Computed values

[rev-vdW-DF2//r2SCAN+rVV10] amorphous HfO2 with 6.7 OH per nm², reaction MoCp2H2 → MoH(C5H5)2* + H* (MoCp2H2 = bis(cyclopentadienyl)dihydridomolybdenum), 1.19 nm² cell (remark: not checked against measurements; one patch of a glass that a learned potential made): ΔE, separated reactants → adsorbed products = 0.42 eV